Compound	Method	Interface energy [J/m²]
Ta2Co contact on 6H-SiC (0001)	r2SCAN	1.76
Ba contact on CdZnTe2 (110)	r2SCAN	-2.92
PtBi on 4H-SiC(000-1)	r2SCAN	0.76
RuO2 on β-Ga2O3(100)	r2SCAN	1.44
Ni3Si contact on 3C-SiC (110)	r2SCAN	2.32
VSn2 contact on CdTe (001)	r2SCAN	0.70
Au contact on diamond (110)	r2SCAN	5.01
CrB contact on In2AsP (001)	r2SCAN	1.79